Simulation summary

HfSn₂Se₅S (space group No. 8) / rev-vdW-DF2 / E_form: -0.69 eV atom⁻¹
CuNiRh₄ (space group No. 156) / r2SCAN meta-GGA / E_form: 0.07 eV atom⁻¹
Au5BiO5 (space group C2/m) / DFT-LDA (remark: doubtful: it includes the strain energy of another functional's geometry) / E_form: -0.13 eV atom⁻¹
Mo₂WS₆ (space group No. 187) / DFT-LDA (remark: doubtful: it includes the strain energy of another functional's geometry) / E_form: -1.07 eV atom⁻¹
Al₅AsSe₄ (space group No. 71) / MACE-MPA-0 (machine-learned potential) / E_form: -0.43 eV atom⁻¹
c-boron phosphide / r2SCAN meta-GGA / E_form: -0.49 eV atom⁻¹ [measured: formation enthalpy = -27.6 kcal/mol (cubic, 298 K)]
Cd₄PbS₅ (space group No. 44) / DFT-LDA (remark: doubtful: it includes the strain energy of another functional's geometry) / E_form: -0.57 eV atom⁻¹
VTiZrN₄ (space group No. 36) / WC (remark: doubtful: it includes the strain energy of another functional's geometry) / E_form: -1.71 eV atom⁻¹